Computed values

antipolar Pbca-HfO2 with 3.12% of the host cations replaced by barium and 1.56% of the oxygen sites left vacant to compensate, in-plane lattice fixed to the polar phase's (001) plane at -1% biaxial strain, most stable orientation of this phase, one Hf31BaO63 special quasirandom structure; LDA (remark: not checked against measurements); smallest pseudocubic lattice constant: 4.929 Å; intermediate pseudo-cubic cell parameter: 5.056 Å; max(a_pc, b_pc, c_pc): 5.150 Å
net ALD reaction Ta(CH3)3Cl2(g) + 9/4 SiH3CH3(g) → TaSi2(s) + 3/2 HCl(g) + 21/4 CH4(g) + 1/4 SiCl2(g); ωB97M(2) with measured sublimation enthalpies and rev-vdW-DF2's formation energy of the solid (remark: the same calculation in ωB97M-V missed its lab check); Δ_rH(298 K): -3.02 eV
single Y atom on freestanding monolayer 1H-MoS2 with a top-and-bottom S pair both substituted by O, at the highest point of the minimum-energy path through the sheet; r2SCAN+rVV10; minimum Y–S separation: 2.91 Å; structural deformation energy of the sheet: 8.20 eV
CH(ads) on C-precovered Rh(111) with an C areal density of 4.0 × 10^14 cm⁻², cell cross-section 1.01 nm^2; r2SCAN+rVV10//rev-vdW-DF2 (remark: the same calculation in rev-vdW-DF2 missed its lab check on clean surfaces; the slab's lower magnetic state isn't used); E_f (vs. CH4(g), H2(g)): 0.94 eV; E_ads − E_ads(clean surface), positive if weaker: 0.34 eV
a-HfO2 (6.7 OH/nm²), MoCl5 adsorbed on a full inhibitor layer of acetylacetone (enol) (bound by Hacac + OH* → C5H7O2* + H2O; 3.3 per nm²), less one molecule per cell,, simulation cell cross-section 1.19 nm²; rev-vdW-DF2//r2SCAN+rVV10 (remark: not checked against measurements; one patch of a glass that a learned potential made); energy of molecular adsorption, with negative values meaning bound: -0.71 eV
reaction Ta(N(CH3)2)3* → Ta(N(CH3)2)2* + N(CH3)2* on N-terminated ε-TaN(10-11); r2SCAN+rVV10//rev-vdW-DF2 (remark: this method puts whole depositions too far uphill); reaction energy for separately adsorbed reactants and products: -0.54 eV
a single Ru adatom at a B step (with a triangular microfacet), with Cu in every third site of its edge, of Ru(0001); transition-state theory on PBEsol (remark: the same calculation in r2SCAN+rVV10 missed its lab check on barriers; functionals disagree on its spin; the added element's arrangement is assumed; the prefactor is assumed, and may be tenfold off); frequency per pathway of exchange descent at the step edge at 25 °C: 1.5e+07 s⁻¹; frequency per pathway of exchange descent at the step edge at 100 °C: 1.8e+08 s⁻¹; frequency per pathway of exchange descent at the step edge at 250 °C: 3e+09 s⁻¹; frequency per pathway of exchange descent at the step edge at 400 °C: 1.4e+10 s⁻¹
TiN(100) (bare) versus OH-terminated a-SiO2 at 4.1 per nm², initial uptake of (2,4-dimethylpentadienyl)(ethylcyclopentadienyl)ruthenium after the inhibitor bis(dimethylamino)dimethylsilane (100 Pa; a layer with a one-molecule gap in each cell wherever it stays), gas-phase precursor at a pressure of 10 Pa; transition-state theory on optB88-vdW//r2SCAN+rVV10 (no better than guessing on published processes) (remark: r2SCAN+rVV10 missed its lab check on sticking probabilities; first steps on ideal surfaces, not a film's selectivity; one patch of a glass that a learned potential made; the limits are for a further step that takes 1 s or no time; the slab has a lower form; this approach missed its lab check on selectivity; uptake on SiO2 is rough; uptake on TiN(100) is rough); lower bound on log₁₀(r_TiN(100)/r_SiO2) at 350 °C: -2.9; upper limit of log10 of the uptake rate on TiN(100) over that on SiO2 at 350 °C: 0.6
InF3 surface with (01-12) orientation, reaction In(NMe2)* + F* + Ga(NMe2)3(g) → In(NMe2)2* + GaF(NMe2)2(g) at a top In atom (originally bonded to 6 F), 1.17 nm^2 surface supercell; HSE06-D3(BJ)//r2SCAN+rVV10 (remark: not checked against measurements); ΔE_uptake of the ligand: 0.10 eV
hexagonal boron nitride, Si at an interstitial site, dopant-favourable growth limit, μ_Si − μ_Si(elemental) = 0 eV; r2SCAN+rVV10 with HSE06 band edges (remark: a lower state may be missing; an unsure finite-size correction; not checked against measurements); formation energy E_f of the defect with charge +4 for a Fermi level at the top of the valence band: 2.39 eV; formation energy E_f of the defect with charge +3 for a Fermi level at the top of the valence band: 2.26 eV; formation energy E_f of the defect with charge +2 for a Fermi level at the top of the valence band: 1.62 eV; formation energy E_f of the defect with charge -3 for a Fermi level at the top of the valence band: 20.78 eV; formation energy E_f of the defect with charge -4 for a Fermi level at the top of the valence band: 27.00 eV
the aqueous cleavage of the Hf-O bond of Hf(OH)2F-OHf(OH)3 (a cluster model of HfO2) by H3PO4, 3 further explicit waters, etchant at 1 mol/L, an alternative to the lowest path found, a path on which the metal first binds the new group; r2SCAN-D4/SMD//B3LYP-D4 (remark: this method missed its lab check; the vibrations don't confirm a saddle; the metal has fewer neighbors than in many solids, so may react far more easily than its film; the metal may hold too few waters; ωB97M-V's barriers on metals are below measured ones; forms with a further bridge, which can be much lower, were left out); activation free energy at 25 °C (largest rise from the reactants or any earlier minimum): 70.4 kJ/mol
Ta3Bi2S6 [P6_3/mcm], r2SCAN-optimized geometry; HSE06 + Boltzmann transport with a constant mean free path (remark: the same calculation in r2SCAN missed its lab check); ordinary Hall coefficient R_0 at 295 K in a weak field parallel to a (negative for electron-like carriers): 9.41 ×10⁻¹⁰ m³/C; R_H (ordinary, B → 0, B ∥ c, T = 295 K, negative if electron-like): 26.9 ×10⁻¹⁰ m³/C; direction-averaged ordinary low-field Hall coefficient R_H at 295 K (negative for electrons): 15.2 ×10⁻¹⁰ m³/C